DFT results

Within GGA-PBEsol, a neutral hafnium-on-zirconium antisite (HfZr) in Hf3Zr2N5 (space group R-3m) (30-atom cell, from the pure elements) is found to have a formation energy of 0.11 eV. Within GGA-PBEsol, a tin atom occupying an antimony lattice site (SnSb) (next to 2 Al and 2 In) in In2GaAlSb4 (space group P-4m2) (6.25% Sn) is found to have a lattice constant a of 4.453 Å, a lattice constant c of 12.78 Å, a mean distance from the doped site to its 4 nearest neighbours of 2.722 Å and a change in volume per atom of -0.017 %.